Computed values

clean Ge(001)-2×1 with −3.0% in-plane biaxial strain, neutral Sn atom on Ge's site, cell cross-section 1.20 nm² parallel to the surface | r2SCAN+rVV10 | average bond length between Sn in the outermost atomic layer and its host neighbors: 2.71 angstrom | average bond length between Sn in the second atomic layer and its host neighbors: 2.63 angstrom | mean tin–host bond length in the third atomic layer between the dimer rows: 2.59 angstrom | mean Sn–host bond length in the fourth atomic layer (between the dimer rows): 2.58 angstrom | average Sn–host bond length for Sn in the sixth atomic layer: 2.56 angstrom | mean nearest-neighbour Sn–host distance in the ninth atomic layer: 2.55 angstrom